Calculated properties

DFT-PBE predicts that the (010) surface of InGaPAs (Cm) (8.3 Å film) has a surface energy of 0.5 J/m².

MACE-MPA-0 (machine-learned potential) gives Co<sub>2</sub>Ni<sub>2</sub>Cu (R-3m, No. 166) a lowest optical phonon at the zone centre (negative if imaginary) of 84.46 cm⁻¹.

DFT-PBE gives a Mo atom occupying a Nb lattice site in Li<sub>2</sub>NbBiO<sub>6</sub> (R3, No. 146) (1 in 4) (remark: doubtful: the moment doesn't fit the electron count, so bands are partly filled on this k-mesh) a net spin moment of the cell of 0.552 μB and a largest spin moment on one atom of 0.040 μB.

LAK gives a two-dimensional structure of Sn<sub>2</sub>GeSe<sub>6</sub> (P-31m, No. 162) (3 layers) an ionization potential of 6.2 eV.

DFT (LDA) predicts that the (1 1 0) surface of chalcopyrite CuInSe<sub>2</sub> (6.1 Å film) (remark: doubtful: it includes the strain energy of another functional's geometry) has a surface energy of 0.6 J/m².

PET-MAD-S 1.6 (machine-learned potential) predicts that Td-WTe<sub>2</sub> (remark: doubtful: it includes the strain energy of another functional's geometry) has a formation energy of -0.1 eV per atom. Experiment gives WTe2 (Pmn21) a formation enthalpy of -38 kJ/mol (single crystal, 298.15 K, fluorine combustion calorimetry).

DFT (LDA) predicts that InGa<sub>2</sub>As<sub>3</sub> (Imm2, No. 44) has a lattice constant a of 4.067 Å, a lattice constant b of 12.21 Å, a lattice constant c of 5.765 Å, a density of 5.559 g/cm³, a mean distance to the nearest neighbour of 2.461 Å and a shortest distance between two atoms of 2.437 Å.

MACE-MPA-0 (machine-learned potential) predicts that CsSbO2 (C2/c) has a formation energy of -1.7 eV per atom.